Calculated properties

[HSE06] LiAlSiS4 (Pc): calculated electronic band gap = 4.55 eV
[HSE06] Na3 Nb2 O6 Ta1 (P-6m2): calculated electronic band gap = 2.11 eV
[r2SCAN+rVV10] ordered MgTe0.5Se0.5 (P6_3/mmc): calculated electronic band gap = 1.38 eV
[r2SCAN+rVV10] Zr2CS2 (P-3m1): calculated electronic band gap = 0.00 eV
[HSE06] Cd1 Ga2 P4 Sn1 (I-4): calculated electronic band gap = 1.52 eV
[r²SCAN] tetragonal ReO2: calculated electronic band gap = 0.00 eV
[r²SCAN] Ba1 Mg2 Zn4 (I4/mmm): calculated electronic band gap = 0.00 eV
[r2SCAN+rVV10] Bi5 Na11 O11 (Cm): calculated electronic band gap = 0.37 eV
[r2SCAN+rVV10] Hg2 Po1 Te1 (I-42d): calculated electronic band gap = 0.00 eV
[r2SCAN+rVV10] As1 In2 Te1 (R-3m): calculated electronic band gap = 0.00 eV
[TASK] CuBTe2 (I-42d): calculated electronic band gap = 1.57 eV
[HSE06] Al2 Be1 P4 Sn1 (I-4): calculated electronic band gap = 1.91 eV
[HSE06] Bi2 O1 Se2 (C2/m): calculated electronic band gap = 1.42 eV
[r²SCAN] Ga1 N2 Y1 (Pbca): calculated electronic band gap = 2.20 eV
[HSE06] pyrite PtP2: calculated electronic band gap = 1.69 eV
[HSE06] K2OsO2F4 (I4/mmm): calculated electronic band gap = 3.13 eV